Simulation summary

rev-vdW-DF2 gives the reaction Si(CH3)3(N(C(CH3)(NCH3))(CH3))* → Si(CH3)2(N(C(CH3)(NCH3))(CH3))* + CH3* on Ir(111) (remark: this method missed its lab check) a reaction barrier measured from the adsorbed reactant of 0.66 eV and a TS energy vs. gas-phase reactant of -1.31 eV. RPBE//rev-vdW-DF2 predicts that the surface reaction MoOCl2_ads → MoCl2_ads + O_ads on single-crystal Mo(111) has a reaction barrier measured from the adsorbed reactant of 0.35 eV.